Computed values

the Zr-Rh-Ga compound ZrRh₆Ga₅ (space group Cmmm) was studied in DFT-r2SCAN, where its enthalpy of formation equals -0.79 eV/atom.

potassium iron rhodium chloride (KFeRhCl₆) (space group P312) was studied in r²SCAN+U+rVV10 shifted to the HSE06 gap, where its n(0) equals 1.90, its optical permittivity ε_opt equals 3.63, its RI at 589 nm equals 1.99, its Δn (long-wavelength limit) equals 0.066, its 589 nm birefringence equals 0.101 and its photon energy hν at the 1 per micron onset of direct absorption equals 2.64 eV.

Within DFT-r2SCAN, MgIrPtIn (space group F-43m) is found to have a real part of the dielectric function at 633 nm of -5.0 and an imaginary part of the dielectric function at 633 nm of 16.

the Sc-Hf-Zr compound Sc₃HfZr₄ (space group Pmn2₁) was studied in DFT-r2SCAN, where its avg. Bader vol. (Sc) equals 14.7 Å3, its avg. Bader vol. (Hf) equals 34.1 Å3 and its avg. Bader vol. (Zr) equals 27.7 Å3.